m-hafnium dioxide, Os atom occupying a Hf lattice site, total spin moment of 0 μB in the -2 charge state and 1 μB in the -3 charge state; hybrid DFT (HSE06) (remark: a lower electronic state was found; one charge is never the lowest (negative U); the host also self-traps holes; such energies were too low in their lab check); vertical luminescence energy for valence-band hole capture, initial defect charge -3 2.87 eV